Simulation summary

| formula | symmetry | theory | elastic constant C33 [GPa] | elastic constant C44 [GPa] | Poisson's ratio (Hill average) | longitudinal speed of sound in a polycrystal [km/s] | transverse speed of sound in a polycrystal [km/s] | elastic Debye temperature [K] |
|---|---|---|---|---|---|---|---|---|
| AlBNAs | R3m | DFT (PBEsol) | 351.1 | 71.38 | 0.222 | 8.268 | 4.942 | 704.5 |